Co(0001) (clean surface), surface Co atom (bonded to H and 9 Co; level with the adsorbate-free surface's top heavy atom; one of 6 alike) beside reacted GeH4 (split into GeH (on Co) and 3 × H (on Co)), at a coverage of 1.19/nm² by r²SCAN ΔSCF on r²SCAN+rVV10 geometries (remark: its lab check passed, but had no case like this; its calibration, in a metal, may not carry over; other products may be lower; about the mean of a spin-split line) -> Co 2p3/2 BE (vs. E_F, one-point calibration to experiment) 778.41 eV
clean Si-Co-Si trilayer-terminated CoSi2(111), surface Co atom (bonded to 7 Si, and to Al of the adsorbate; 0.6 Å below the adsorbate-free surface's top heavy atom) beside intact adsorbed AlCl3, at a coverage of 0.91/nm² by r²SCAN ΔSCF on r²SCAN+rVV10 geometries (remark: its lab check passed, but had no case like this; its calibration, in a metal, may not carry over) -> Co 2p3/2 BE (vs. E_F, one-point calibration to experiment) 778.74 eV